Simulation summary

Calculations on the transition state of the gas-phase reaction HfCpCl3 + SiF(OH)(OSiH3)2 → Hf(OSiF(OSiH3)2)Cl3 + CpH (singlet path; second reactant: a molecular model of a silanol beside a fluoride; surface modeled: silica) with ωB97X-D3(BJ) (remark: another of the model's groups binds in the highest saddle, which may lie too low) yield a H-C distance (forming bond) of 1.41 Å and a H-C Mayer bond order (forming bond) of 0.46.
With ωB97X-D3(BJ), we obtain for the transition state of the gas-phase reaction Hf(CH3O)(MeCp)2(CH3) + C6H5OH → Hf(OC6H5)(CH3O)(MeCp)(CH3) + MeCpH (singlet path; second reactant: a molecular model of a phenolic hydroxyl; surface modeled: an oxidised carbon mask, or a resist; MeCpH: 1-methylcyclopentadiene) a H-C distance (forming bond) of 1.43 Å and a H-C Mayer bond order (forming bond) of 0.45.
Calculations on the Ga(C2H5)3 + N2H4 → Ga(NH2NH)(C2H5)2 + C2H6 TS (protolysis, gas phase) (singlet-state reaction) with ωB97X-D3(BJ) yield a H-C distance (forming bond) of 1.42 Å and a H-C Mayer bond order (forming bond) of 0.43.
Calculations on the transition state of the gas-phase protolysis Ir(C2H4)2Cp + HCOOH → Ir(C2H4)2(HCOO) + CpH (singlet-state reaction) with ωB97X-D3(BJ) yield a H-C distance (forming bond) of 1.43 Å and a H-C Mayer bond order (forming bond) of 0.46.
With ωB97X-D3(BJ), we obtain for an intermediate of the gas-phase protolysis Ru(EtCp)(dmpd) + HCl → Ru(EtCp)Cl + Hdmpd (singlet, whose only reacting bonds are the old Ru-C and the new H-C; Hdmpd: 2,4-dimethyl-1,3-pentadiene, dmpd: 2,4-dimethylpentadienyl) a H-C distance (bond that the reaction forms) of 1.24 Å and a H-C Mayer bond order (bond that the reaction forms) of 0.59.
Calculations on the transition state of the gas-phase reaction Hf(CH3)2Cp2 + SiH3OH → Hf(OSiH3)(CH3)Cp2 + CH4 (singlet path; second reactant: a molecular model of a lone silanol, in its smallest model; surface modeled: silica) with ωB97X-D3(BJ) yield a H-C distance (forming bond) of 1.54 Å and a H-C Mayer bond order (forming bond) of 0.29.
Calculations on the product complex of the gas-phase protolysis Ru(C2H5)Cp(CO)2 + CH3OH → Ru(C2H5)(CH3O)(CO)2 + CpH (calculated as a singlet) with ωB97X-D3(BJ) yield a H-C distance (bond that the reaction forms) of 1.10 Å and a H-C Mayer bond order (bond that the reaction forms) of 0.90.
With ωB97X-D3(BJ), we obtain for the reactant complex of the gas-phase addition MoO2Cl2 + HCHO → Mo(HCOO)(OH)Cl2 (singlet) a H-C distance (bond that the reaction breaks) of 1.11 Å, a H-C Mayer bond order (bond that the reaction breaks) of 0.93, a H-O distance (bond that the reaction forms) of 2.44 Å, a H-O Mayer bond order (bond that the reaction forms) of 0.00, a C-O distance (bond that the reaction forms) of 4.99 Å and a C-O Mayer bond order (bond that the reaction forms) of 0.00.
Calculations on the product complex of the gas-phase reaction CoCp(CO)2 + Si(NH2)4 → Co(NHSi(NH2)3)(CO)2 + CpH (singlet; second reactant: a molecular model of an amino group; surface modeled: silicon nitride) with ωB97X-D3(BJ) yield a H-C distance (bond that the reaction forms) of 1.11 Å and a H-C Mayer bond order (bond that the reaction forms) of 0.89.
Calculations on the gas-phase reaction Mo(MeCp)(CO)2(NO) + Si(OH)(NH2)3 → Mo(OSi(NH2)3)(CO)2(NO) + MeCpH (second reactant: a molecular model of a silanol on nitride; surface modeled: silicon nitride; MeCpH: 1-methylcyclopentadiene) with ωB97X-D3(BJ) yield a H-C distance (new bond in the second product) of 1.11 Å and a H-C Mayer bond order (new bond in the second product) of 0.92.
Calculations on the transition state of the gas-phase silylation Ru(EtCp)(dmpd) + SiH4 → Ru(EtCp)(SiH3) + Hdmpd (singlet path; Hdmpd: 2,4-dimethyl-1,3-pentadiene, dmpd: 2,4-dimethylpentadienyl) with ωB97X-D3(BJ) yield a H-C distance (forming bond) of 1.56 Å and a H-C Mayer bond order (forming bond) of 0.35.
With ωB97X-D3(BJ), we obtain for the transition state of the gas-phase reaction Mo(MeCp)(CO)2(NO) + Si(OH)4 → Mo(OSi(OH)3)(CO)2(NO) + MeCpH (singlet path; second reactant: a molecular model of a silanol, in a model with no Si-H; surface modeled: silica; MeCpH: 1-methylcyclopentadiene) (remark: another of the model's groups binds in the highest saddle, which may lie too low) a H-C distance (forming bond) of 1.41 Å and a H-C Mayer bond order (forming bond) of 0.47.
Calculations on the transition state of the gas-phase protolysis CoCp2 + CH3OH → Co(CH3O)Cp + CpH (quartet path) with ωB97X-D3(BJ) yield a H-C distance (forming bond) of 1.29 Å and a H-C Mayer bond order (forming bond) of 0.59.
Calculations on an intermediate of the gas-phase protolysis Ru(dmpd)2 + HCl → Ru(dmpd)Cl + Hdmpd (singlet, whose only reacting bonds are the old Ru-C and the new H-C; Hdmpd: 2,4-dimethyl-1,3-pentadiene, dmpd: 2,4-dimethylpentadienyl) with ωB97X-D3(BJ) yield a H-C distance (bond that the reaction forms) of 1.20 Å and a H-C Mayer bond order (bond that the reaction forms) of 0.66.
Calculations on the transition state of the gas-phase reaction Ru(EtCp)2 + Si(OH)(NH2)3 → Ru(OSi(NH2)3)(EtCp) + EtCpH (singlet path; second reactant: a molecular model of a silanol on nitride; surface modeled: silicon nitride; EtCpH: 1-ethylcyclopentadiene) with ωB97X-D3(BJ) (remark: another of the model's groups binds in the highest saddle, which may lie too low) yield a H-C distance (forming bond) of 1.41 Å and a H-C Mayer bond order (forming bond) of 0.49.
With ωB97X-D3(BJ), we obtain for the reactant complex of the gas-phase reaction Ru(EtCp)(dmpd) + Si(OH)4 → Ru(OSi(OH)3)(dmpd) + EtCpH (singlet; second reactant: a molecular model of a silanol, in a model with no Si-H; surface modeled: silica; EtCpH: 1-ethylcyclopentadiene, dmpd: 2,4-dimethylpentadienyl) a H-C distance (bond that the reaction forms) of 2.63 Å and a H-C Mayer bond order (bond that the reaction forms) of 0.00.